Computed values

Task: estimate the r2SCAN meta-GGA result for orthorhombic Pt3Mg3Y2La (space group #38).
Answer: elastic tensor component C44 25.1 GPa, elastic tensor component C55 39.2 GPa and elastic tensor component C66 30.9 GPa

Task: estimate the r2SCAN meta-GGA result for CaNbF6 (space group C2/m).
Answer: Nb 4d PDOS per atom integrated over occupied states 2.5, mean energy of the filled niobium 4d states measured from the valence band edge -5.79 eV, F 2p PDOS per atom integrated over occupied states 5.6 and mean energy of the filled fluorine 2p states measured from the valence band edge -6.64 eV

Task: estimate the r2SCAN meta-GGA result for Cs2NaCo(CN)6 (space group P21/c).
Answer: cell volume per atom 19.3 Å^3/atom

Task: estimate the r2SCAN meta-GGA result for monoclinic Pb2SiS4 (space group #14).
Answer: Si–S nearest-neighbor distance 2.11 Å and Pb–S nearest-neighbor distance 2.76 Å

Q: What does r2SCAN meta-GGA give for orthorhombic ScCuCaTe2Se (space group #63)?
A: The Cu–Se nearest-neighbor distance is 2.45 Å, the Cu–Te nearest-neighbor distance is 2.59 Å, the Sc–Se nearest-neighbor distance is 2.80 Å and the Ca–Se nearest-neighbor distance is 3.01 Å.

Q: What does r2SCAN meta-GGA give for tetragonal PtPdRhRu (space group #99)?
A: The absorption cross section per particle volume (C_abs/V) for a small sphere immersed in water, 400 to 700 nm is 7.3 μm²/μm³ and the absorption cross section per particle volume (C_abs/V) for a small sphere immersed in water, 700 to 1350 nm is 1.5 μm²/μm³.

Q: What does r2SCAN+rVV10 give for rhombohedral NpSc3Na3Se8 (space group #166)?
A: The VB1–VB2 splitting in the spin channel of the VBM is 0.02 eV.

Task: estimate the r2SCAN meta-GGA result for tetragonal CuPt2ScSr (space group #119).
Answer: absorption cross section per particle volume (C_abs/V) for a small sphere immersed in water, 400 to 700 nm 17 μm²/μm³ and absorption cross section per particle volume (C_abs/V) for a small sphere immersed in water, 700 to 1350 nm 6.8 μm²/μm³